Al7BN8 (Cm, no. 8), manganese incorporated on the aluminum sublattice (Mn_Al), chemically ordered alloy, 4b site, 4 N neighbors, mean bond length 1.90 Å; r2SCAN with HSE06 band edges (remark: such peaks were too low in GaN; this method missed its lab check on levels); emission peak if radiative (hole capture at charge -1) 1.92 eV
perovskite-type BaZrO3 co-doped on the Ba sublattice with 1 Bi and 1 Na per 8 formula units, lowest-energy configuration found, zero stress, space group Pm, pseudocubic axes with a ≤ b ≤ c; PBEsol on r2SCAN+rVV10 geometries (remark: not checked against measurements); mean Born effective charge of Ba along a 2.67 e; mean Born effective charge of Ba along b 2.75 e; mean Born effective charge of Ba along c 2.76 e; mean Born effective charge of Na along a 1.28 e; mean Born effective charge of Na along b 1.22 e; mean Born effective charge of Na along c 1.23 e
hydroxylated monoclinic HfO2 (-111) facet with 2.3 terminal OH and 2.3 μ-OH groups per nm², Ta atom (in C8H24N4Ta; bonded to 4 N, and to 2 O of the surface) of the adsorbed product of the step O-H* + Ta(NMe2)5 → O-Ta(NMe2)4* + HNMe2, θ = 0.76 nm⁻²; PBEsol ΔSCF on r2SCAN+rVV10 geometries (remark: not checked against measurements; the product may have lower forms; less sure for a transition metal in a compound); core-level Ta 4f7/2 binding-energy shift (relative to Ta bonded to 5 N in gaseous Ta(NMe2)5) 0.72 eV
clean Pt(111), O atom (bonded to C; O-C 1.14 Å; one of 3 alike) of intact adsorbed Mo(CO)6, θ = 0.94 nm⁻²; r2SCAN on r2SCAN+rVV10 geometries (remark: at best metastable, as a reacted form is lower; a charge-transfer final state, so the main line may lie higher); Bader charge of O (with the core hole, counting its charge) -0.71 e; adsorbate's gain of Bader electrons with the core hole (which overstates the charge transfer) 0.86
IrSi (Pnma, no. 62), lanthanum impurity atoms dissolved, element-rich limits at μi = μi(pure element) or where a vacancy formation energy reaches zero, other compounds neglected; RPBE on r2SCAN geometries (remark: the same calculation in r2SCAN missed its lab check; may not be converged with the cell's size; this route is in doubt); equilibrium activation energy of diffusion by Si vacancies, from its most stable site (Ir-rich) 1.56 eV; equilibrium activation energy of diffusion by Si vacancies, from its most stable site (Si-rich) 4.47 eV
oxygen interstitial (O_i) in the vicinity of the SiO2–4H-SiC(11-20) interface, 7.4 Å into 4H-SiC from interface 2, bonded to 1 C + 2 Si at charge +2 and to 4 Si at charge -2; HSE06 (remark: one site in one model); net spin moment (charge state -1) 1 μB; length of the O atom's shortest bond, to C (charge state -1) 1.400 Å; intrinsic atomic orbital (IAO) charge of the O atom (charge state -1) -0.67 e; largest Hirshfeld spin of one atom, on Si (charge state -1) 0.15 μB
gaseous TiCl3(OCH2CF3), name: trichloro(2,2,2-trifluoroethoxo)titanium; G0W0@ωB97X-D3(BJ)//ωB97X-D3(BJ) (remark: not checked against measurements); binding energy of occupied level 7 (counted from the highest, with levels of like energy grouped) 13.3 eV; binding energy of occupied level 8 (counted from the highest, with levels of like energy grouped) 13.6 eV; binding energy of occupied level 9 (counted from the highest, with levels of like energy grouped) 15.5 eV; binding energy of occupied level 10 (counted from the highest, with levels of like energy grouped) 15.7 eV; binding energy of occupied level 11 (counted from the highest, with levels of like energy grouped) 16.1 eV; binding energy of occupied level 12 (counted from the highest, with levels of like energy grouped) 17.2 eV
Ni adatom on Ir(110); transition-state theory on r2SCAN+rVV10 with PBEsol's prefactor (remark: this method missed its lab check on barriers; the program warned about an electronic state; the slab's magnetism may be an artefact); rate per path of hopping in the second easiest direction (25 °C) 4.6e-11 s⁻¹; rate per path of hopping in the second easiest direction (100 °C) 1.6e-06 s⁻¹; rate per path of hopping in the second easiest direction (250 °C) 0.25 s⁻¹; rate per path of hopping in the second easiest direction (400 °C) 190 s⁻¹
clean GaAs(001)-β2(2×4), neutral S atom on As's site, 2.55 nm² cell; HSE06-D3(BJ)//r2SCAN+rVV10 (remark: r2SCAN+rVV10 missed its lab check; the reference has a trapped carrier, so it depends on that one's depth); segregation energy from the seventh atomic layer to the top atomic layer (negative if favourable) -0.58 eV; segregation energy from the seventh atomic layer to the third atomic layer (a fourfold site) (negative if favourable) -0.52 eV; segregation energy from the seventh atomic layer to the fifth atomic layer (negative if favourable) -0.27 eV
Br adsorbed on clean Ag(111), coverage 10.4 nm⁻², removal of one surface atom as Ag(g), surface unit cell of 0.86 nm²; rev-vdW-DF2//r2SCAN+rVV10 (remark: not checked against measurements; a rebuilt layer, which a real surface needn't reach; an upper bound); removal energy (at the easiest site found, with any ligands taken from the surface) 3.29 eV
Cu3Al (Pmmn), free-standing 0.47 nm diameter [100] nanowire, with the a axis shorter than b, 6 atoms per repeat, as Al2Cu4, 300 K, current along the wire; r2SCAN (remark: not checked against measurements); ballistic conductance (Fermi level shifted by -0.2 eV) 3.99 G₀; ballistic conductance (Fermi level shifted by -0.1 eV) 4.00 G₀; ballistic conductance (Fermi level shifted by +0.1 eV) 4.22 G₀; ballistic conductance (Fermi level shifted by +0.2 eV) 4.70 G₀
the reaction Hf(NH2)Cp2Cl2* → Hf(NH2)Cp2Cl* + Cl* on Hf/N-terminated HfN(100); rev-vdW-DF2 (remark: this method puts whole depositions too far uphill; an adsorbate's ring lies on the surface, and has nearly left its metal); reaction energy (each species adsorbed separately) -0.80 eV